Computed values

| formula | symmetry | system | theory | remark | electron band mass [m₀] |
|---|---|---|---|---|---|
| Be3Na2S4 | P-6m2, no. 187 | -1.2% biaxial strain in the (0001) plane | PBE | - | 0.58 |
| ferric chloride (FeCl3) | - | sheet | PBE | - | 2.25 |
| hafnium silicate (HfSiO4) | P21, no. 4 | -3% biaxial strain in the (001) plane, other dimensions held | PBEsol | - | 0.65 |
| LaO6RbSn2 | I-42m, no. 121 | - | mBJ | - | 0.35 |
| ordered ScCl1.5Br1.5 | R3, no. 146 | - | vdW-DF-cx | doubtful | 2.22 |
| GaO3Sc | P63/mmc, no. 194 | - | mBJ | - | 0.48 |
| Sr2AlBiO6 | Fm-3m | at 3 GPa | r²SCAN+D3(BJ) | - | 0.24 |
| ordered WS0.5Se1.5 | Pmn21, no. 31 | -2.25% biaxial strain in the (001) plane, other dimensions held | r²SCAN | doubtful | 0.40 |